We ran HSE06 on Cd at the Sn position (CdSn) in rutile tin(IV) oxide in P42/mnm, No. 136 (charge 0, spin 1, about D2h symmetry, nucleus: Sn with 6 O at 2.06 Å, 3.72 Å from the atom with the most spin, mean of 4 alike) (remark: the isotropic part lacks core polarization) and found that its a_iso(¹¹⁹Sn) is 9.29 MHz and its ¹¹⁹Sn dipolar hyperfine coupling T (A∥ = a_iso + 2T) is -0.25 MHz.